Calculated properties

CHGNet 0.3.0 (machine-learned potential) predicts that RbNiAsF6 (space group P3) (remark: doubtful) has a lowest Γ-point phonon frequency excluding acoustic modes (imaginary reported as negative) of 58.92 cm⁻¹.

PBEsol gives tetragonal AgScO (space group P4/nmm) a lowest Γ-point phonon frequency excluding acoustic modes (imaginary reported as negative) of 57.15 cm⁻¹.

r2SCAN gives trigonal Al3GaIn2Sb6 (space group P3m1) a lowest Γ-point phonon frequency excluding acoustic modes (imaginary reported as negative) of 26.92 cm⁻¹, an average lattice thermal conductivity at 300 K of 14.42 W m-1 K-1, a κL perpendicular to c at 300 K of 17.89 W m-1 K-1 and an average lattice thermal conductivity of the isotopically pure crystal at 300 K of 14.69 W m-1 K-1.

PBEsol predicts that hexagonal Al3Ag2La (space group P6/mmm) (in the LaPd2Al3 lattice) has a lowest Γ-point phonon frequency excluding acoustic modes (imaginary reported as negative) of 106.9 cm⁻¹.

PBEsol predicts that monoclinic Rb3At2IBr3Cl3 (space group Cm) has a lowest Γ-point phonon frequency excluding acoustic modes (imaginary reported as negative) of 21.72 cm⁻¹, an ε∞ (isotropic average) of 3.747 and a n_avg (long-wavelength limit, mean over directions) of 1.936.

HISS gives tetragonal Bi2PbZn (space group I-42d) a lowest Γ-point phonon frequency excluding acoustic modes (imaginary reported as negative) of 28.33 cm⁻¹.

rVV10 predicts that trigonal Al2Mg2S2Se3 (space group P-3m1) (-3% axial strain in the [1-100] direction) has a lowest Γ-point phonon frequency excluding acoustic modes (imaginary reported as negative) of 37.45 cm⁻¹.

PET-OMAD-S (machine-learned potential) gives tetragonal Ru2LaSrGe2 (space group P4mm) a lowest Γ-point phonon frequency excluding acoustic modes (imaginary reported as negative) of 103.1 cm⁻¹.

rVV10 predicts that monoclinic CaN2Cl2 (space group C2/m) ((001) plane strained biaxially by +2.4%) has a lowest Γ-point phonon frequency excluding acoustic modes (imaginary reported as negative) of 39.27 cm⁻¹.

PET-OMat-S (machine-learned potential) gives Ba4SiGeO8 (space group Pmn21) (at 16 GPa) a lowest Γ-point phonon frequency excluding acoustic modes (imaginary reported as negative) of 67.27 cm⁻¹.

PBEsol predicts that LiBaN (space group P42/mmc) has a lowest Γ-point phonon frequency excluding acoustic modes (imaginary reported as negative) of 85.41 cm⁻¹.

PBEsol predicts that tetragonal SnCd2GeP4 (space group I-4) (+3.6% (100) biaxial strain, out-of-plane dimension fixed) has a lowest Γ-point phonon frequency excluding acoustic modes (imaginary reported as negative) of 62.61 cm⁻¹.

PBEsol gives tetragonal Pb4SSe2Te (space group P4/mmm) ((001) plane strained biaxially by +1%) a lowest Γ-point phonon frequency excluding acoustic modes (imaginary reported as negative) of -59.98 cm⁻¹.

HISS gives ilmenite-type lithium niobate (space group R-3) (sheared by +1.5% between the [1-100] and [11-20] axes) a lowest Γ-point phonon frequency excluding acoustic modes (imaginary reported as negative) of 174.0 cm⁻¹.

PBEsol predicts that tetragonal Pd3La4O8 (space group I4/mmm) ((001) plane strained biaxially by -0.8%) has a lowest Γ-point phonon frequency excluding acoustic modes (imaginary reported as negative) of 28.55 cm⁻¹.

LDA gives BeZnSeTe (space group P3m1) a lowest Γ-point phonon frequency excluding acoustic modes (imaginary reported as negative) of 59.98 cm⁻¹.